According to DFT-r2SCAN, the undissociated 60° dislocation in ZnS in F-43m (Burgers vector 1/2⟨110⟩, line along ⟨110⟩, glide plane (111), lowest core structure found, dipole array with cores 18 Å apart) (remark: the same calculation in HSE06 missed its lab check) has a highest occupied level relative to the bulk VBM, over both cores (bulk band gap 2.71 eV) of 0.96 eV and a lowest unoccupied level relative to the bulk VBM (over both cores, bulk band gap 2.71 eV) of 2.48 eV.

According to DD-PBE0 on HSE06 geometries, aluminum-site germanium in corundum (Al2O3) (charge -2, spin 1/2, about C3 symmetry, nucleus: Ge with 3 O at 2.05 Å, part of the defect and with the most spin) (remark: this charge is never the stable one; the isotropic part lacks core polarization) has a ⁷³Ge isotropic HF parameter a of 42.8 MHz and a ⁷³Ge dipolar hyperfine constant T (A∥ = a_iso + 2T) of -44.3 MHz.

At the RPBE level, Al in Fm-3m (in shear on (110) along [001], other stresses relaxed) (remark: the same calculation in r2SCAN missed its lab check; in r2SCAN an instability sets in before the peak) shows a τ_ideal (true shear stress, first peak) of 7.43 GPa.

At the DFT-r2SCAN level, Pb substituting for Ag at the unstable stacking fault for 1/6[11-2] slip on (111) in Ag in Fm-3m shows a QTAIM charge of Pb in the site adjacent to the fault plane of 0.23 e, a nearest-neighbour distance of Pb at the site closest to the fault plane of 2.919 angstrom, a QTAIM charge of Pb at a site remote from the fault of 0.23 e, a nearest-neighbor distance of Pb far from the fault of 2.967 angstrom and a defect relaxation volume away from the fault, in the bulk-like region of 10.3 Å³.

At the ωB97M-V level, the gas-phase reaction RhCp(chd) + NH3 → Rh(NH2)(chd) + CpH (chd: 1,3-cyclohexadiene) shows an absolute wavenumber of the transition state's imaginary normal mode of 1067 1/cm, a R_TS(N-H) for bond breaking of 1.471 angstrom, a R_TS(Rh-C) for bond breaking of 3.135 angstrom, a transition-state C-H bond length (bond being formed) of 1.269 angstrom and a transition-state Rh-N bond length (bond being formed) of 2.062 angstrom.

According to HSE06 + Boltzmann transport with a constant mean free path, Ca in Im-3m (r2SCAN structure) (remark: the same calculation in r2SCAN missed its lab check; the lattice has imaginary phonons at 295 K in one or more functionals) has an ordinary low-field Hall coefficient R_H at 295 K (negative for electrons) of -1.36 ×10⁻¹⁰ m³/C.

According to r2SCAN+rVV10, the reaction Hf(OiPr)4 → C12H27HfO4* + H* (by C-H scission; Hf(OiPr)4 = tetraisopropoxohafnium) at a full inhibitor layer of (dimethylamino)trimethylsilane (bound by SiMe3(NMe2) → SiC5H14N* + ½ H2; 2.0 per nm²) on W(110) (clean surface) (1.48 nm² cell) (remark: not checked against measurements; the inhibitors move aside, over an unknown barrier) has a reaction energy from the separated reactants to the adsorbed products of -0.39 eV.

According to optB88-vdW//rev-vdW-DF2, the reaction HBr* → Br* + H* on Si-terminated C54-TiSi2(111) precovered with 8.8 Br per nm² (1.36 nm² cell) (remark: the same calculation in rev-vdW-DF2 missed its lab check on clean surfaces' barriers; the layer has a lower arrangement that the search missed; the surface itself rearranges; the layer rearranges into a higher form than its reference, and a lower one may exist; the search may have missed a lower arrangement of the layer; may include a further rebuilding of the surface; the layer is metastable; the clean surface's value is doubtful) has a TS energy shift, covered minus clean surface, gas-referenced of 0.94 eV.

According to HSE06 on r2SCAN geometries, a Ga atom (bonded to 4 O; 3.88 Å from the defect) at an O vacancy (charge 0; the missing O was bonded to 3 Ga; nearest metals Ga at 1.5 Å, Ga at 1.6 Å, Ga at 2.2 Å, Ga at 3.5 Å and Ga at 3.9 Å) in non-crystalline In-Ga oxide of metal composition In:Ga = 1:5 (remark: such values missed their lab check; a learned potential made the glass) has a ⁷¹Ga NMR quadrupolar coupling parameter C_Q of 16.2 MHz.

According to harmonic transition-state theory on optB88-vdW//rev-vdW-DF2, WO2F* → WOF* + O* on the Si-terminated tetragonal WSi2(112) surface (remark: the same calculation in rev-vdW-DF2 missed its lab check on barriers; the saddle has no imaginary mode on a rigid slab; the surface itself rearranges; the barrier may be too low, as DFT didn't follow the whole path) has a log₁₀ of the forward rate constant k_f (s⁻¹) at 200 °C of 1.3, a log₁₀ of the forward rate constant k_f (s⁻¹) at 300 °C of 3.3 and a log₁₀ of the forward rate constant k_f (s⁻¹) at 400 °C of 4.7.

At the r2SCAN on r2SCAN+rVV10 geometries level, a Br atom (bonded to Hf, and to Hf of the surface; one of 3 alike) of intact adsorbed HfBr4 on hydroxylated monoclinic HfO2(-111), with 2.3 terminal OH and 2.3 bridging OH per nm² (coverage 0.76 per nm²) (remark: at best metastable, as a reacted form is lower; a bond of the surface opens) shows a net Bader charge of the bromine atom in the ground state of -0.64 e, a Q_Bader of Br (final state, incl. core-hole charge) of 0.03 e, a ΔN_Bader of the adsorbate (core-hole state minus ground state, overestimates charge transfer) of 0.21 and a spread of the Br 3d5/2 initial-state shifts across like atoms (highest minus lowest) of 0.28 eV.

At the DFT-r2SCAN level, an O atom (bonded to 4 In; to 3 In without the defect; 2.58 Å from the defect) at an O vacancy holding one H (charge -1; as H on metal; the missing O was bonded to 2 In and 2 Zn; nearest metals Zn at 1.9 Å, In at 2.1 Å, In at 2.1 Å, Zn at 2.5 Å and In at 3.2 Å) in a-InGaZnO (In:Ga:Zn = 5:1:6) (remark: such values missed their lab check; a learned potential made the glass; it may ionize in a larger cell; metals trap two of the electrons, and in HSE06 such forms are almost never as stable as charge +1) shows a ¹⁷O NMR quadrupolar coupling parameter C_Q of 3.01 MHz and a quadrupole asymmetry parameter η of 0.67.